Simulation summary

A Zn atom (bonded to 3 O at 1.83 to 1.93 Å) in InGaZnO₄ (amorphous, low density, 5.24 g/cm³) (pristine, quenched model 6) was studied in LAK on r²SCAN geometries (remark: such values missed their lab check; a learned potential made the glass), where its C_Q (e²qQ/h) of ⁶⁷Zn equals 54.0 MHz.
Within r2SCAN, a Zn atom (bonded to 3 O; to 4 O without the defect; 1.77 Å from the defect) at an O vacancy (charge 0; the missing O was bonded to 2 In, 1 Ga and 1 Zn; nearest metals Zn at 1.8 Å, In at 1.8 Å, Ga at 2.3 Å, In at 2.6 Å and Zn at 3.3 Å) in amorphous In-Ga-Zn oxide (In:Ga:Zn = 1:3:6) (remark: such values missed their lab check; a learned potential made the glass; it may ionize in a larger cell) is found to have a C_Q (e²qQ/h) of ⁶⁷Zn of 34.7 MHz and an asymmetry η_Q of the quadrupole coupling tensor of 0.54.
A Zn atom (bonded to 4 O; to 5 O without the defect; 2.41 Å from the defect) at an O vacancy holding two H (charge +2; as one H on metal and a hydroxyl; the missing O was bonded to 1 In and 3 Zn; nearest metals Zn at 2.0 Å, Zn at 2.3 Å, Zn at 2.4 Å, In at 2.4 Å and Zn at 3.2 Å) in amorphous In-Zn-O with In:Zn = 1:3 was studied in r2SCAN (remark: such values missed their lab check; a learned potential made the glass), where its C_Q (e²qQ/h) of ⁶⁷Zn equals -25.2 MHz and its asymmetry η_Q of the quadrupole coupling tensor equals 0.88.
Within HSE06 on r²SCAN geometries, a Zn atom (bonded to 4 O; 2.79 Å from the defect) at an O vacancy (charge 0; the missing O was bonded to 4 Zn; nearest metals Zn at 1.7 Å, Zn at 1.8 Å, Zn at 2.0 Å, Zn at 2.1 Å and Zn at 2.8 Å) in amorphous oxide with a metal composition of In:Ga:Zn = 1:1:4 (remark: such values missed their lab check; a learned potential made the glass) is found to have a C_Q (e²qQ/h) of ⁶⁷Zn of 16.4 MHz.
Within HSE06 on r²SCAN geometries, a Zn atom (bonded to 4 O; 2.70 Å from the defect) at interstitial H (charge -1; as a hydroxyl; nearest metals Ga at 2.4 Å, Zn at 2.5 Å, Zn at 2.5 Å, In at 2.5 Å and Zn at 2.6 Å) in amorphous In-Ga-Zn oxide (In:Ga:Zn = 2:1:3) (remark: such values missed their lab check; a learned potential made the glass; it may ionize in a larger cell; metals trap two of the electrons, and in HSE06 such forms are almost never as stable as charge +1; includes a lasting rearrangement of the glass) is found to have a C_Q (e²qQ/h) of ⁶⁷Zn of 19.5 MHz.
Within r2SCAN, a Zn atom (bonded to 4 O and 1 H; to 4 O without the defect; 1.84 Å from the defect) at interstitial H (charge -1; as H on metal; nearest metals Zn at 1.7 Å, Zn at 1.8 Å, In at 2.2 Å, Zn at 3.3 Å and Zn at 3.3 Å) in amorphous In-Zn-O with In:Zn = 1:1 (remark: such values missed their lab check; a learned potential made the glass; usually not the lowest form at this charge; includes a lasting rearrangement of the glass; the sign means little, as η is near 1) is found to have a C_Q (e²qQ/h) of ⁶⁷Zn of 26.4 MHz and an asymmetry η_Q of the quadrupole coupling tensor of 0.90.